| Compound | Symmetry | Case | Method | Remark | Result |
|---|---|---|---|---|---|
| monoclinic MoTaS2Se2 | #10 | - | DFT-LDA | - | electronic density of states near the Fermi level (within about 0.4 eV) 0.533 states/eV per atom |
| tetragonal Ag4Y3LaO4 | #107 | - | DFT (r2SCAN) | - | crystallographic density Dx 6.533 g/cm³; avg. NN distance rNN 2.451 Å; unit-cell parameter a 5.506 Å; length of lattice vector c 15.11 Å; mean interatomic distance between lanthanum and its 4 nearest neighbouring atoms 2.362 Å; mean interatomic distance between yttrium and its 4 nearest neighbouring atoms 2.220 Å |
| rhombohedral AlIn3Sc4N8 | #160 | - | r²SCAN+SOC | doubtful: it includes the strain energy of another functional's geometry | enthalpy of formation -1.18 eV/atom |
| ZrTi2VN4 | F222 | neutral Ti vacancy (site 2 of 2), 32-atom cell, from the pure elements | PET-OMat-S (machine-learned potential) | - | formation energy 2.65 eV |